First-principles data

HSE06 hybrid DFT predicts that neutral Sc on the Rh site (14-fold site) in Rh$_5$VSc$_2$B$_2$ in No. 127 (40-atom cell, chemical potentials of the pure elements) (remark: doubtful: it includes the strain energy of another functional's geometry) has a formation energy E$_f$ of 2.2 eV. PET-OMat-S (machine-learned potential) gives a neutral Ta monovacancy in TaTi$_3$N in No. 221 (40-atom cell, chemical potentials of the pure elements) a formation energy E$_f$ of 1.6 eV. MS1 predicts that a neutral S-on-Se antisite (site 2 of 5) in In4Ga2Se5S in P3m1 (36-atom cell, from the pure elements) (remark: doubtful: it includes the strain energy of another functional's geometry) has a formation energy E$_f$ of -0.2 eV. DFT (PBEsol) gives neutral Sc on the Ru site in SnRh$_2$RuSc$_4$ in No. 166 (32-atom cell, chemical potentials of the pure elements) a formation energy E$_f$ of 2.2 eV. MACE-MPA-0 (machine-learned potential) gives neutral Si on the Co site in Co$_4$Hf$_3$Si$_4$ in No. 71 (33-atom cell, chemical potentials of the pure elements) a formation energy E$_f$ of 0.9 eV. HSE06 hybrid DFT gives a neutral Te monovacancy (site 1 of 3) in a sheet of PtHf$_2$Se$_3$Te$_3$ (27-atom cell, chemical potentials of the pure elements) (remark: doubtful: it includes the strain energy of another functional's geometry) a formation energy E$_f$ of 1.0 eV. HSE06 hybrid DFT gives a neutral He interstitial in Ca4Sn3GeN8 in R-3m (32-atom cell, from the pure elements) (remark: doubtful: it includes the strain energy of another functional's geometry) a formation energy E$_f$ of 2.2 eV. r²SCAN+D3(BJ)-ATM predicts that a neutral B vacancy (site 1 of 5) in Al3B5N5P3 in Cm (32-atom cell, from the pure elements) (remark: doubtful: the cell, or its vacuum, may be too small for this result) has a formation energy E$_f$ of 4.0 eV. r²SCAN+D4 predicts that a neutral H interstitial in Fr3As in P63/mmc (24-atom cell, from the pure elements) has a formation energy E$_f$ of 0.1 eV. r2SCAN meta-GGA predicts that a neutral Nb monovacancy in NbTi$_3$ZrN$_5$ in No. 160 (40-atom cell, chemical potentials of the pure elements) has a formation energy E$_f$ of 1.1 eV. SevenNet-l3i5 (machine-learned potential) gives a neutral Al monovacancy in AlCrTi$_4$N$_2$ in No. 187 (32-atom cell, chemical potentials of the pure elements) a formation energy E$_f$ of 2.5 eV. DFT (PBEsol) gives neutral Cd on the Hg site (site 1 of 2) in ZnHgCdSe$_3$ in No. 1 (24-atom cell, chemical potentials of the pure elements) a formation energy E$_f$ of -0.8 eV. r2SCAN meta-GGA gives a neutral Ga interstitial in InGa2As3 in P1 (36-atom cell, from the pure elements) (remark: doubtful) a formation energy E$_f$ of 2.9 eV. DFT (PBEsol) predicts that a neutral In-on-Y antisite (next to 2 In, 3 Te and 10 Y) in Y10In3Te3 in P-62m (32-atom cell, from the pure elements) has a formation energy E$_f$ of 1.1 eV. r2SCAN meta-GGA predicts that a neutral Ti vacancy in ZrTiFe2 in P4/mmm (32-atom cell, from the pure elements) has a formation energy E$_f$ of 4.4 eV. r2SCAN meta-GGA predicts that a neutral S monovacancy (site 3 of 3) in Sn$_3$WS$_5$Se$_3$ in No. 8 (24-atom cell, chemical potentials of the pure elements) has a formation energy E$_f$ of -0.2 eV. r²SCAN+D3(BJ)-ATM gives a neutral N self-interstitial in Ca$_3$Li$_4$Si$_2$N$_6$ in No. 12 (30-atom cell, chemical potentials of the pure elements) (remark: doubtful: it includes the strain energy of another functional's geometry) a formation energy E$_f$ of 2.3 eV. r2SCAN meta-GGA gives a neutral Y interstitial in Mg3Y3PdAuCu in P3 (27-atom cell, from the pure elements) (remark: doubtful: a label or description may not fit the structure that was computed) a formation energy E$_f$ of 3.0 eV. r2SCAN meta-GGA gives neutral Y on the Sr site in GaYSr in No. 129 (24-atom cell, chemical potentials of the pure elements) a formation energy E$_f$ of 0.5 eV. DFT-LDA predicts that a neutral Mg monovacancy in Ni$_4$HfMg in No. 216 (24-atom cell, chemical potentials of the pure elements) (remark: doubtful: it includes the strain energy of another functional's geometry) has a formation energy E$_f$ of 2.1 eV. r²SCAN-L gives a neutral W-on-Mg antisite in Mg2WPd9 in P4/mmm (48-atom cell, from the pure elements) (remark: doubtful: it includes the strain energy of another functional's geometry) a formation energy E$_f$ of 1.3 eV. HSE06 hybrid DFT predicts that a neutral Si vacancy (site 1 of 2) in W3MoSi2C6 in P3m1 (48-atom cell, from the pure elements) (remark: doubtful: it includes the strain energy of another functional's geometry) has a formation energy E$_f$ of 4.2 eV. HSE06 hybrid DFT predicts that a neutral Ni monovacancy in Al$_4$NiRh$_2$ in No. 166 (28-atom cell, chemical potentials of the pure elements) (remark: doubtful: it includes the strain energy of another functional's geometry) has a formation energy E$_f$ of 1.7 eV. PET-MAD-S 1.6 (machine-learned potential) predicts that neutral S on the Mo site (next to 2 S, 2 Se and 2 Te) in ordered MoS$_{0.25}$Se$_{0.75}$Te in No. 1 (24-atom cell, chemical potentials of the pure elements) (remark: doubtful: it includes the strain energy of another functional's geometry) has a formation energy E$_f$ of 4.4 eV.